Simulation summary

We ran rev-vdW-DF2 on r2SCAN+rVV10 geometries on one He atom in amorphous phase of Ta3N5 (remark: not checked against measurements; a learned potential made the glass; in some cells counted from a lower form of the glass) and found that its solution energy E_sol at the lowest-energy site (gas-phase reference, negative = bound, median over 5 simulation cells) is 0.26 eV. We ran PBEsol on the band of the O-H stretch of hydrogen-bonded OH bonded to Hf (one mode per cell) at the reacting site before the step O-H* + MoO2Cl2 → O-MoO2Cl* + HCl on amorphous HfO2 with a surface OH density of 6.7 nm⁻² (computational cell 1.2 nm² in area) (remark: one small patch, and a learned potential made the glass) and found that its average length of the stretching bonds is 0.985 Å. When the reaction Ir(chd)* → Ir(cyclo[CH2CHCHCHCHCH])* + H* on Ir(100) (chd: 1,3-cyclohexadiene) is calculated with optB88-vdW//rev-vdW-DF2 (remark: this method puts whole depositions too far uphill), the ΔE of reaction with adsorbates at infinite separation is -0.35 eV. We ran r²SCAN on BaTiO3 (space group P4mm) (tetragonal perovskite phase, stretched along [101] under uniaxial stress) (remark: in r2SCAN the structure is unstable, or nearly so, even before it's strained) and found that its shortest interatomic distance d(Ti–O) at the highest stress for pairs that were neighbours before straining is 1.79 Å, its maximum Ti–O bond length at peak stress (bonds as defined in the unstrained crystal) is 2.64 Å, its shortest interatomic distance d(Ba–O) at the highest stress for pairs that were neighbours before straining is 2.76 Å and its maximum Ba–O bond length at peak stress (bonds as defined in the unstrained crystal) is 3.07 Å. We ran HSE06 on interstitial H (charge 0; as H on metal; nearest metals Zn at 2.2 Å, In at 2.5 Å, In at 2.6 Å, In at 2.9 Å and Zn at 3.0 Å) in amorphous ternary oxide containing indium and zinc in a mole ratio of 1 to 2 (remark: not checked against measurements; a learned potential made the glass; the structure isn't a minimum in HSE06) and found that its negative-U indicator E(q) − [E(q+1) + E(q−1)]/2, positive if this form is never stable, counting only the hydride at -1 is 2.05 eV. When Cl on C's site next to interstitial F in 4H-SiC (space group P63mc) (on the quasi-cubic site of C, net spin 0 μB at charge +2 and 1 μB at charge +1) is calculated with HSE06, the (+/2+) thermodynamic transition level above the valence band edge is 2.27 eV and the (+/2+) thermodynamic transition level below the conduction band edge is 0.87 eV. We ran PBEsol ΔSCF on HSE06 geometries on an N atom (bonded to 4 Ga at 1.95 to 1.97 Å; 3.2 Å from the defect's centre; 3.5 Å into the GaN from the interface) at an N vacancy (charge 0; spin moment 1 μB; 4.4 Å into the GaN from the interface) in a stack of SiO2 on GaN(1-100) (remark: atoms' shifts narrowly missed their lab check; one small model of the interface) and found that its N 1s binding energy shift due to initial-state effects, relative to the line averaged over the GaN interior before the defect is introduced is 0.03 eV and its N 1s final-state shift vs. the average peak position in the interior of the pristine GaN is -0.12 eV. We ran PBEsol on HSE06 geometries on Ge on Al's site next to interstitial H in wurtzite AlN (space group P63mc) (charge -1, spin 1/2, about Cs symmetry, nucleus: Al with 4 N at 1.84 to 1.91 Å, 3.3 Å from the atom with the most spin, mean of 2 alike) (remark: this charge is never the stable one; rough, as it's sensitive to the k-mesh; the isotropic part lacks core polarization) and found that its a_iso(²⁷Al) is -3.47 MHz and its ²⁷Al anisotropic hyperfine constant b (A∥ = a + 2b) is -0.41 MHz.